HSE06 gives ytterbium(II) bromide (010) in Pnnm, No. 58 (16.9 Å slab) (remark: doubtful: two programs disagree under PBEsol; 4f levels left out) an IP of 8.3 eV.
HSE06+D3 gives a freestanding sheet of ordered In$_{0.5}$Ga$_{0.5}$Se in Pmm2, No. 25 (2L) a calculated minimum direct band gap of 2.095 eV.
PBEsol predicts that Zr$_{3}$Ta$_{2}$C$_{5}$ in C2/m, No. 12 has a mean density of states in a window of roughly ±0.4 eV centred on E$_{F}$ of 0.262 states/eV per atom.
r²SCAN+SOC predicts that Cd substituting for Mg (8-fold site) in Mg4Au5Cu in P4/mmm (1 in 16) (remark: doubtful: it includes the strain energy of another functional's geometry) has an energy of substitution of 0.8 eV.